- tetragonal SrWO4, [110] axis strained uniaxially by -0.75%: HISS calculated minimum direct energy gap 6.849 eV
- Ga3PAsSb (space group Imm2): hybrid DFT (HSE06) calculated minimum direct energy gap 1.114 eV